Simulation summary

| compound | symmetry | system | theory | result |
|---|---|---|---|---|
| TiCrSiC3 | P3m1, no. 156 | on the lattice of WTiSiC3 | vdW-DF2 | DOS within ~0.2 eV of E_F 0.291 states/eV per atom; spin polarisation of the electronic states near the Fermi level 61.35 %; maximum local spin moment 2.000 μ_B |
| NbAgSe3 | Cmcm, no. 63 | - | PBEsol | DOS within ~0.2 eV of E_F 0.145 states/eV per atom; polycrystalline shear modulus in the Voigt-Reuss-Hill approximation 31.48 GPa; polycrystalline Young's modulus (Hill) 83.55 GPa; ν_VRH 0.327; isotropic aggregate V_P 4.151 km s⁻¹; transverse wave speed c_T in a polycrystalline solid 2.105 km s⁻¹ |
| Sr2Au2GeSi | P4mm | on the lattice of Sr2Rh2GeSi | HSE06 | DOS within ~0.2 eV of E_F 0.347 states/eV per atom |
| GaCu2Rh | P4/mmm, no. 123 | - | AM05 | DOS within ~0.2 eV of E_F 0.227 states/eV per atom; mean Fermi velocity ⟨v_F⟩ 6.682 10⁵ m/s |